Relaxed structures from a DFT study of these cases:
- a Si vacancy with added 2 H near the interface of Si3N4 on Si(001)
- a Si vacancy near the interface of Si3N4 on Si(001)

They can include metastable forms and reference structures, such as a clean host or a free molecule. Learned potentials proposed many of the starting structures, and made any amorphous part.

A periodic cell (H20N72Si162), relaxed in r2SCAN:
254
Lattice="11.5491 0 0 0 11.5491 0 0.5542 0.4135 28.1478" pbc="T T T"
N 6.862 3.535 0.028
Si 6.559 8.955 0.037
N 11.401 5.032 0.102
N 6.555 10.643 0.121
H 0.103 5.998 0.273
N 4.037 3.933 0.466
N 4.156 0.233 0.575
Si 9.714 0.462 0.793
Si 9.919 4.565 0.982
Si 9.718 8.475 0.964
Si 2.48 3.457 1.145
Si 5.64 3.799 1.212
Si 2.549 11.519 1.234
Si 2.82 7.719 1.324
Si 5.646 11.417 1.41
Si 5.216 7.833 1.542
Si 9.97 2.37 2.215
Si 2.131 5.659 2.344
Si 9.774 6.396 2.378
Si 5.89 5.807 2.506
Si 9.638 10.206 2.482
Si 5.998 1.916 2.574
Si 2.172 9.631 2.572
Si 2.272 1.801 2.705
Si 5.722 9.676 2.926
Si 8.042 2.155 3.722
Si 0.192 6.051 3.7
Si 0.206 2.141 3.785
Si 7.879 6.045 3.771
Si 0.108 9.875 3.763
Si 3.974 5.764 3.889
Si 7.832 9.84 3.95
Si 4.154 1.922 4.053
Si 3.848 9.724 4.218
Si 0.196 4.1 5.106
Si 7.94 4.071 5.114
Si 0.182 7.919 5.14
Si 0.177 0.214 5.189
Si 7.904 0.261 5.222
Si 7.863 7.878 5.242
Si 4.06 3.918 5.301
Si 3.963 7.69 5.321
Si 4.016 0.111 5.49
Si 9.844 4.044 6.509
Si 9.824 7.848 6.549
Si 9.823 0.166 6.593
Si 2.077 4.018 6.561
Si 6.034 4.018 6.562
Si 2.035 7.834 6.615
Si 5.946 7.824 6.606
Si 2.025 0.189 6.685
Si 6.024 0.172 6.68
Si 9.831 2.135 7.908
Si 9.838 5.933 7.925
Si 9.824 9.756 7.946
Si 2.057 2.138 7.984
Si 5.992 2.129 7.976
Si 2.075 5.916 7.958
Si 5.989 5.914 7.967
Si 5.988 9.745 7.975
Si 2.085 9.756 7.974
Si 4.026 2.135 9.294
Si 7.93 2.128 9.305
Si 11.704 2.131 9.345
Si 4.027 5.936 9.291
Si 7.925 5.924 9.307
Si 11.732 5.911 9.333
Si 0.184 9.729 9.348
Si 7.906 9.726 9.336
Si 4.037 9.758 9.306
Si 4.042 0.166 10.598
Si 7.919 0.17 10.603
Si 11.74 0.158 10.624
Si 4.021 4.045 10.684
Si 7.912 4.034 10.706
Si 11.74 4.038 10.738
Si 4.037 7.83 10.699
Si 7.904 7.8 10.722
Si 11.751 7.798 10.738
Si 5.981 0.202 11.922
Si 2.125 0.18 11.959
Si 5.951 4.068 12.031
Si 9.83 11.653 11.974
Si 9.827 4.035 12.091
Si 2.13 4.053 12.099
Si 2.136 7.806 12.119
Si 5.959 7.79 12.076
Si 9.825 7.765 12.099
Si 6.042 9.824 13.241
Si 9.847 2.023 13.296
Si 5.926 2.115 13.302
Si 2.114 9.832 13.331
Si 2.189 2.072 13.358
Si 9.83 9.744 13.362
Si 2.152 5.905 13.596
Si 5.897 5.888 13.553
Si 9.795 5.891 13.565
Si 7.888 2.003 14.544
Si 4.123 9.935 14.521
Si 11.801 1.999 14.653
Si 7.902 9.705 14.686
Si 11.761 9.694 14.743
Si 4.077 2.191 14.78
Si 7.821 5.832 14.917
Si 11.74 5.899 14.933
Si 4.04 5.905 15.106
Si 7.91 11.691 15.924
Si 4.116 8.18 15.979
Si 11.438 11.654 15.966
Si 4.175 11.765 15.988
Si 7.863 3.731 16.085
Si 11.704 3.815 16.093
Si 7.788 7.843 16.165
Si 11.847 7.883 16.247
Si 3.991 3.806 16.575
H 2.913 11.712 16.771
H 9.663 9.766 17.113
Si 9.793 3.178 17.3
Si 9.76 8.28 17.323
Si 9.684 0.708 17.377
Si 2.339 8.667 17.385
Si 6.085 11.675 17.393
Si 5.908 8.503 17.461
Si 6.16 3.21 17.649
Si 1.775 3.415 17.743
H 1.976 1.049 18.083
N 1.943 10.133 18.12
N 6.099 10.109 18.173
N 6.287 1.535 18.454
N 1.515 1.839 18.531
N 2.782 7.404 18.534
N 5.659 7.359 18.741
N 9.789 4.025 18.881
N 6.633 4.327 18.948
H 6.404 6.679 18.853
H 11.601 7.258 18.925
H 6.805 10.06 18.918
N 1.294 4.614 18.951
N 3.998 5.093 19.444
Si 4.174 6.826 19.402
N 11.097 9.906 19.542
Si 9.918 11.158 19.504
Si 1.381 7.389 19.551
Si 9.805 8.728 19.633
Si 8.208 4.076 19.681
Si 1.267 10.16 19.671
Si 11.312 4.297 19.777
Si 0.751 1.417 20.071
N 8.698 10.088 20.138
Si 6.41 1.681 20.222
Si 5.345 4.293 20.192
N 10.638 0.907 20.287
Si 2.442 4.935 20.279
H 10.009 1.678 20.484
N 7.813 2.626 20.624
N 1.678 8.793 20.551
N 5.089 2.693 20.69
N 0.476 2.977 20.678
N 1.606 11.568 20.727
N 1.741 6.382 20.84
H 3.992 10.236 20.866
N 9.258 7.771 20.994
N 8.37 5.061 21.093
H 6.079 8.617 21.108
N 4.168 7.178 21.185
N 10.93 5.111 21.287
N 5.984 0.56 21.509
Si 2.598 7.772 21.529
H 6.505 5.773 21.607
Si 8.315 9.215 21.613
N 5.764 5.086 21.673
Si 9.569 6.17 21.691
N 3.069 4.391 21.818
N 6.592 9.21 21.759
N 3.971 10.402 21.874
Si 8.276 3.604 22.006
Si 11.23 3.53 22.064
Si 4.866 1.793 22.152
Si 4.274 5.713 22.215
Si 2.624 11.481 22.183
Si 5.679 10.575 22.296
N 3.15 1.582 22.36
N 9.768 2.808 22.392
H 11.589 8.759 22.453
Si 2.489 3.117 22.835
H 11.012 11.574 22.796
N 11.303 7.986 23.044
N 2.419 8.085 23.122
N 0.805 3.058 23.226
N 8.951 9.549 23.235
N 9.274 6.432 23.425
N 7.972 3.82 23.72
N 5.428 2.039 23.81
Si 9.815 8.098 23.827
N 2.077 10.848 23.78
N 10.879 11.538 23.807
N 8.212 0.955 23.855
Si 9.091 2.427 23.91
N 4.21 5.955 23.921
Si 1.103 7.441 23.924
N 6.04 10.833 24.004
N 1.346 5.798 24.1
Si 9.218 11.091 24.175
H 4.423 7.933 24.25
Si 2.66 9.265 24.31
Si 6.577 0.891 24.439
N 3.072 3.535 24.374
H 0.582 5.29 24.535
Si 8.38 5.34 24.485
Si 2.815 5.21 24.747
N 4.293 8.836 24.698
Si 11.973 2.749 24.846
Si 0.792 11.547 24.762
N 7.031 6.311 24.892
Si 5.485 5.646 25.021
N 10.264 2.518 25.08
Si 4.457 2.803 25.064
N 1.401 8.443 25.322
Si 5.551 9.78 25.289
N 1.287 1.49 25.532
N 10.095 8.405 25.552
N 5.233 4.142 25.791
N 11.938 4.087 25.913
N 8.805 10.845 25.854
N 9.11 4.901 26.015
N 11.886 10.722 26.14
N 6.573 1.018 26.187
N 3.92 1.737 26.313
Si 10.296 3.732 26.254
N 6.98 8.846 26.286
Si 11.661 9.043 26.255
Si 6.759 7.082 26.449
Si 8.818 9.232 26.351
N 2.808 5.338 26.491
N 4.748 10.587 26.529
N 5.184 6.523 26.578
Si 2.301 1.719 26.937
Si 5.034 0.643 26.999
H 4.026 10.051 26.991
Si 7.998 11.945 27.028
Si 4.436 5.063 27.072
Si 1.412 4.577 27.165
H 10.239 3.267 27.637
Si 8.58 5.094 27.683
N 7.782 6.591 27.696
Si 11.997 11.08 27.818
N 9.031 1.332 27.903
N 2.052 3.181 27.943
H 2.989 8.315 28.042
N 11.604 9.253 28.024
N 2.037 11.884 27.993
H 7.757 2.981 28.117
H 8.38 7.321 28.073
N 8.843 9.007 28.062

A periodic cell (H20N72Si162, charge -1, net moment 1 μB), relaxed in r2SCAN:
254
Lattice="11.5491 0 0 0 11.5491 0 0.5542 0.4135 28.1478" pbc="T T T"
N 6.865 3.534 0.028
Si 6.562 8.952 0.034
N 11.404 5.028 0.101
N 6.558 10.639 0.12
H 0.112 5.991 0.28
N 4.039 3.929 0.468
N 4.159 0.227 0.573
Si 9.716 0.46 0.792
Si 9.92 4.563 0.981
Si 9.719 8.474 0.964
Si 2.482 3.454 1.145
Si 5.643 3.797 1.213
Si 2.55 11.516 1.233
Si 2.821 7.719 1.323
Si 5.648 11.413 1.409
Si 5.216 7.833 1.541
Si 9.968 2.369 2.215
Si 2.13 5.66 2.343
Si 9.773 6.394 2.377
Si 5.889 5.807 2.506
Si 9.636 10.206 2.481
Si 5.997 1.914 2.574
Si 2.169 9.632 2.571
Si 2.27 1.799 2.704
Si 5.72 9.675 2.926
Si 8.04 2.156 3.723
Si 0.19 6.052 3.7
Si 0.204 2.142 3.785
Si 7.877 6.046 3.771
Si 0.106 9.877 3.763
Si 3.971 5.767 3.888
Si 7.829 9.842 3.95
Si 4.15 1.923 4.053
Si 3.844 9.728 4.217
Si 0.191 4.101 5.107
Si 7.936 4.072 5.115
Si 0.176 7.921 5.141
Si 0.172 0.216 5.191
Si 7.899 0.263 5.224
Si 7.858 7.881 5.242
Si 4.054 3.92 5.3
Si 3.956 7.695 5.318
Si 4.01 0.114 5.491
Si 9.838 4.047 6.511
Si 9.817 0.169 6.597
Si 2.071 4.021 6.563
Si 6.027 4.022 6.56
Si 2.03 7.839 6.615
Si 5.937 7.831 6.601
Si 9.819 7.852 6.55
Si 2.019 0.193 6.688
Si 6.017 0.176 6.682
Si 9.824 2.139 7.913
Si 9.829 5.937 7.926
Si 2.049 2.142 7.987
Si 5.985 2.135 7.979
Si 2.065 5.922 7.96
Si 5.977 5.922 7.958
Si 5.98 9.749 7.976
Si 2.077 9.76 7.978
Si 9.817 9.76 7.95
Si 4.019 2.141 9.297
Si 7.921 2.133 9.309
Si 4.018 5.944 9.289
Si 7.907 5.934 9.297
Si 11.722 5.918 9.336
Si 7.896 9.731 9.338
Si 4.029 9.765 9.31
Si 11.697 2.136 9.351
Si 11.726 9.735 9.355
Si 4.03 0.173 10.603
Si 7.912 0.173 10.607
Si 11.729 0.163 10.634
Si 11.726 4.046 10.742
Si 4.009 4.055 10.684
Si 7.897 4.051 10.698
Si 4.026 7.835 10.701
Si 7.895 7.802 10.721
Si 11.737 7.803 10.745
Si 5.97 0.206 11.925
Si 2.117 0.187 11.969
Si 5.94 4.073 12.03
Si 9.817 11.66 11.982
Si 2.12 4.059 12.101
Si 9.803 4.051 12.082
Si 2.125 7.817 12.123
Si 5.95 7.798 12.078
Si 9.806 7.778 12.105
Si 6.034 9.829 13.249
Si 9.842 2.049 13.283
Si 5.918 2.122 13.304
Si 2.093 9.836 13.342
Si 2.163 2.084 13.367
Si 9.836 9.747 13.372
Si 2.142 5.913 13.597
Si 5.894 5.894 13.552
Si 9.795 5.901 13.568
Si 7.883 2.004 14.538
Si 4.109 9.937 14.523
Si 11.758 1.995 14.636
Si 7.897 9.721 14.688
Si 4.064 2.184 14.775
Si 11.741 9.757 14.755
Si 7.819 5.835 14.92
Si 11.74 5.917 14.952
Si 4.037 5.906 15.103
Si 7.891 11.706 15.939
Si 4.118 8.18 15.982
Si 11.614 11.703 16.047
Si 4.149 11.761 16
Si 7.87 3.73 16.082
Si 11.705 3.812 16.083
Si 7.79 7.85 16.162
Si 11.864 7.923 16.244
Si 3.989 3.803 16.564
H 2.859 11.719 16.73
H 9.649 9.773 17.113
Si 9.706 0.684 17.32
Si 9.801 3.157 17.293
Si 9.768 8.287 17.311
Si 2.363 8.667 17.414
Si 6.064 11.675 17.383
Si 5.91 8.503 17.462
Si 6.162 3.208 17.642
Si 1.777 3.41 17.739
H 1.978 1.052 18.082
N 2.064 10.117 18.192
N 6.104 10.108 18.172
N 6.278 1.536 18.454
N 1.563 1.85 18.562
N 2.776 7.378 18.551
N 5.658 7.354 18.744
H 6.393 6.658 18.829
N 9.795 4.013 18.881
N 6.638 4.324 18.947
H 11.589 7.235 18.944
H 6.845 10.066 18.884
N 1.298 4.609 18.951
Si 4.175 6.817 19.406
N 4.005 5.083 19.454
N 11.127 9.908 19.502
Si 9.943 11.169 19.45
Si 1.373 7.372 19.562
Si 9.834 8.733 19.619
Si 8.216 4.07 19.673
Si 1.297 10.148 19.682
Si 11.318 4.288 19.773
Si 0.771 1.411 20.076
N 8.733 10.092 20.128
Si 6.413 1.679 20.214
Si 5.355 4.288 20.192
N 10.662 0.896 20.281
Si 2.446 4.92 20.28
H 10.031 1.675 20.438
N 7.815 2.624 20.624
N 1.645 8.768 20.584
N 5.096 2.691 20.697
N 0.487 2.974 20.685
N 1.615 11.559 20.749
N 1.743 6.361 20.851
H 3.992 10.22 20.872
N 9.285 7.775 20.991
N 8.374 5.06 21.087
H 6.115 8.647 21.06
N 4.168 7.169 21.192
N 10.932 5.105 21.286
N 5.992 0.559 21.511
Si 2.593 7.752 21.536
H 6.506 5.777 21.605
Si 8.34 9.224 21.594
N 5.773 5.081 21.677
Si 9.574 6.169 21.681
N 6.614 9.215 21.745
N 3.076 4.381 21.825
N 3.982 10.394 21.88
Si 8.28 3.604 21.999
Si 11.235 3.527 22.062
Si 4.873 1.79 22.152
Si 4.279 5.704 22.213
Si 2.634 11.474 22.187
Si 5.692 10.57 22.286
N 3.16 1.575 22.372
N 9.772 2.808 22.394
H 11.601 8.713 22.41
Si 2.494 3.109 22.837
H 11.019 11.574 22.793
N 11.314 7.985 23.056
N 2.43 8.071 23.133
N 0.808 3.056 23.23
N 8.96 9.551 23.231
N 9.273 6.434 23.419
N 7.974 3.82 23.718
N 5.435 2.035 23.813
Si 9.819 8.099 23.818
N 2.089 10.841 23.79
N 10.887 11.54 23.805
N 8.218 0.953 23.857
Si 9.094 2.428 23.907
N 4.215 5.945 23.923
Si 1.11 7.437 23.932
N 6.048 10.826 24.001
N 1.35 5.793 24.108
H 4.434 7.93 24.246
Si 9.226 11.089 24.17
Si 2.669 9.257 24.313
Si 6.582 0.885 24.436
N 3.074 3.528 24.38
H 0.584 5.283 24.536
Si 8.384 5.34 24.477
Si 2.82 5.203 24.747
N 4.301 8.827 24.704
Si 11.973 2.743 24.846
Si 0.798 11.541 24.76
N 7.034 6.307 24.893
Si 5.489 5.639 25.021
N 10.264 2.514 25.081
Si 4.462 2.797 25.064
N 1.409 8.437 25.333
Si 5.558 9.776 25.285
N 1.288 1.485 25.534
N 10.099 8.4 25.55
N 5.238 4.136 25.795
N 11.939 4.079 25.917
N 8.81 10.841 25.852
N 9.113 4.901 26.012
N 11.886 10.718 26.139
N 6.577 1.011 26.186
N 3.924 1.731 26.314
Si 10.296 3.73 26.252
N 6.985 8.842 26.285
Si 11.664 9.039 26.254
Si 8.823 9.228 26.347
Si 6.762 7.078 26.448
N 2.812 5.333 26.493
N 4.755 10.581 26.528
N 5.189 6.517 26.58
Si 2.305 1.715 26.935
Si 5.038 0.638 26.998
H 4.031 10.044 26.985
Si 8.003 11.94 27.025
Si 4.44 5.058 27.073
Si 1.415 4.573 27.164
H 10.233 3.266 27.636
Si 8.583 5.092 27.68
N 7.785 6.588 27.696
Si 11.999 11.078 27.815
N 9.033 1.328 27.902
N 2.056 3.177 27.942
H 2.99 8.314 28.041
N 11.606 9.252 28.025
N 2.04 11.88 27.992
H 7.76 2.98 28.117
H 8.384 7.318 28.072
N 8.846 9.004 28.06

A periodic cell (H20N72Si162, charge +2), relaxed in r2SCAN:
254
Lattice="11.5491 0 0 0 11.5491 0 0.5542 0.4135 28.1478" pbc="T T T"
N 6.841 3.545 0.036
Si 6.563 8.963 0.016
N 11.396 5.044 0.124
N 6.567 10.651 0.138
H 0.027 6.035 0.244
N 4.015 3.975 0.446
N 4.146 0.24 0.562
Si 9.722 0.435 0.795
Si 9.746 8.465 0.901
Si 9.911 4.544 0.975
Si 2.463 3.482 1.129
Si 5.61 3.811 1.208
Si 2.538 11.54 1.219
Si 2.81 7.722 1.339
Si 5.63 11.416 1.404
Si 5.217 7.836 1.541
Si 9.95 2.343 2.256
Si 2.111 5.666 2.376
Si 9.757 6.378 2.403
Si 5.867 5.804 2.529
Si 9.642 10.148 2.501
Si 5.97 1.918 2.584
Si 2.152 9.636 2.582
Si 2.256 1.819 2.708
Si 5.703 9.668 2.938
Si 0.164 6.003 3.733
Si 0.195 2.106 3.815
Si 8.014 2.125 3.752
Si 7.862 6.012 3.798
Si 0.092 9.837 3.793
Si 3.954 5.739 3.917
Si 7.814 9.808 3.964
Si 4.13 1.898 4.068
Si 3.825 9.709 4.232
Si 0.151 0.177 5.234
Si 7.913 4.033 5.163
Si 0.159 4.056 5.17
Si 0.145 7.876 5.192
Si 7.885 0.224 5.258
Si 4.025 3.887 5.334
Si 3.937 7.663 5.349
Si 7.835 7.844 5.281
Si 3.99 0.083 5.52
Si 9.795 0.113 6.644
Si 2.052 3.96 6.614
Si 5.998 3.964 6.601
Si 9.807 3.973 6.585
Si 5.912 7.779 6.642
Si 9.784 7.791 6.606
Si 2.003 0.138 6.726
Si 5.997 0.123 6.715
Si 2.006 7.785 6.653
Si 2.031 2.076 8.043
Si 5.951 2.075 8.026
Si 9.79 2.053 8.004
Si 2.042 5.863 8.009
Si 5.937 5.857 8.004
Si 9.784 5.868 8.002
Si 2.057 9.705 8.022
Si 5.95 9.695 8.019
Si 9.786 9.703 8.008
Si 3.99 5.867 9.348
Si 7.863 2.037 9.391
Si 11.691 2.047 9.421
Si 3.996 2.054 9.366
Si 7.849 5.834 9.372
Si 11.698 5.841 9.394
Si 4.004 9.683 9.362
Si 7.856 9.652 9.392
Si 11.704 9.655 9.4
Si 3.985 3.973 10.747
Si 3.997 11.626 10.677
Si 7.802 11.618 10.698
Si 11.727 11.613 10.705
Si 7.852 3.943 10.794
Si 11.723 3.96 10.807
Si 7.829 7.718 10.773
Si 11.723 7.73 10.798
Si 3.996 7.756 10.76
Si 9.761 11.615 11.974
Si 5.886 3.907 12.135
Si 9.762 7.689 12.115
Si 2.115 11.594 12.075
Si 5.87 11.568 12.093
Si 2.115 3.966 12.188
Si 9.799 3.988 12.151
Si 2.11 7.716 12.196
Si 5.897 7.684 12.167
Si 9.798 1.967 13.325
Si 9.704 9.691 13.296
Si 5.796 1.944 13.446
Si 2.138 1.966 13.43
Si 5.868 9.63 13.488
Si 2.082 9.692 13.485
Si 5.908 5.764 13.602
Si 9.833 5.859 13.63
Si 2.173 5.831 13.69
Si 7.827 1.932 14.573
Si 11.572 9.755 14.644
Si 11.728 1.967 14.671
Si 7.861 9.657 14.736
Si 3.932 1.885 14.979
Si 7.849 5.75 14.957
Si 3.979 9.568 14.954
Si 11.786 5.926 15.063
Si 4.103 5.688 15.183
Si 7.814 11.648 15.975
Si 11.529 11.643 16.044
Si 7.876 3.66 16.107
Si 11.717 3.777 16.124
Si 7.949 7.775 16.158
Si 11.753 8.079 16.265
Si 3.875 11.465 16.347
Si 4.304 7.688 16.515
H 2.385 8.793 16.528
Si 4.004 3.647 16.604
N 1.568 8.974 17.132
Si 9.808 3.136 17.332
H 9.562 9.746 17.286
Si 9.636 0.641 17.357
Si 9.786 8.263 17.448
Si 1.711 10.827 17.39
Si 6.009 11.591 17.486
Si 6.249 8.399 17.606
Si 6.182 3.144 17.68
Si 1.824 3.417 17.755
H 0.759 7.057 18.099
N 3.542 7.46 18.091
N 6.257 10.041 18.247
H 2.493 1.294 18.518
N 6.281 1.48 18.496
N 1.685 1.894 18.637
Si 1.946 7.79 18.714
N 9.807 4.053 18.876
N 6.663 4.279 18.944
N 1.313 4.645 18.889
N 6.117 7.319 18.952
H 6.918 10.076 19.033
N 4.1 5.145 19.393
Si 4.539 6.832 19.383
H 6.935 7.018 19.464
Si 9.966 11.166 19.487
N 11.188 9.879 19.626
Si 8.236 4.084 19.675
Si 11.346 4.387 19.745
Si 9.848 8.735 19.727
Si 1.291 10.402 19.69
N 2.317 9.112 19.9
Si 0.768 1.513 20.103
Si 2.471 5.188 20.095
N 10.674 0.948 20.233
Si 6.436 1.708 20.248
Si 5.382 4.317 20.188
N 1.877 6.777 20.221
N 8.772 10.116 20.184
H 10.019 1.715 20.358
N 7.85 2.636 20.632
N 5.115 2.735 20.7
N 0.442 3.06 20.656
N 1.591 11.689 20.831
H 3.963 10.337 20.901
N 9.191 7.788 21.021
N 8.383 5.082 21.09
N 4.254 7.288 21.112
Si 2.672 7.988 21.158
H 6.033 8.65 21.177
N 10.981 5.224 21.26
N 6.021 0.628 21.55
Si 8.295 9.258 21.636
N 2.935 4.655 21.725
N 5.728 5.137 21.679
H 6.525 5.762 21.686
Si 9.572 6.204 21.696
N 6.579 9.289 21.755
N 3.98 10.547 21.902
Si 8.287 3.629 22.005
Si 11.227 3.62 22.041
Si 4.896 1.869 22.171
Si 4.244 5.85 22.163
Si 2.658 11.646 22.221
N 3.17 1.746 22.33
Si 5.686 10.652 22.312
N 9.787 2.872 22.4
H 11.449 8.882 22.423
Si 2.481 3.294 22.743
N 2.304 8.29 22.774
H 11.003 11.654 22.792
N 11.225 8.026 22.919
N 0.814 3.161 23.194
N 8.931 9.584 23.253
N 9.28 6.442 23.436
N 7.962 3.846 23.719
Si 1.102 7.537 23.695
N 5.434 2.09 23.829
Si 9.792 8.117 23.812
N 2.102 10.989 23.764
N 10.879 11.577 23.802
N 8.223 1.002 23.873
Si 9.105 2.474 23.911
N 4.188 6.088 23.887
N 1.359 5.913 24.011
N 6.047 10.893 24.018
Si 2.65 9.359 24.096
H 4.381 7.963 24.195
Si 9.22 11.13 24.179
N 3.093 3.657 24.294
H 0.567 5.448 24.445
Si 6.587 0.944 24.456
Si 8.365 5.361 24.485
N 4.258 8.909 24.556
Si 2.801 5.319 24.709
Si 0.797 11.624 24.747
Si 11.99 2.839 24.811
N 7.025 6.35 24.884
Si 4.436 2.878 25.035
Si 5.459 5.728 24.988
N 10.286 2.574 25.071
N 1.4 8.535 25.101
Si 5.503 9.817 25.246
N 1.28 1.571 25.519
N 10.115 8.439 25.52
N 5.208 4.22 25.763
N 11.937 4.185 25.874
N 8.819 10.878 25.863
N 9.087 4.923 26.024
N 11.924 10.756 26.111
N 6.576 1.049 26.208
Si 10.309 3.789 26.239
Si 11.704 9.072 26.15
N 3.913 1.8 26.297
N 6.981 8.875 26.281
Si 8.832 9.257 26.33
Si 6.754 7.116 26.441
N 2.788 5.409 26.465
N 4.726 10.615 26.509
N 5.163 6.596 26.559
Si 2.293 1.771 26.92
H 3.955 10.111 26.925
Si 7.999 0.414 27.034
Si 5.017 0.68 26.974
Si 4.419 5.128 27.048
Si 1.406 4.635 27.142
H 10.275 3.311 27.632
Si 8.55 5.107 27.682
N 7.753 6.604 27.706
Si 12.014 11.076 27.789
N 9.038 1.338 27.93
N 2.039 3.232 27.923
N 8.855 9.014 28.042
N 11.632 9.243 27.955
N 2.028 11.929 27.982
H 7.728 2.99 28.114
H 8.366 7.326 28.075
H 2.968 8.293 28.059
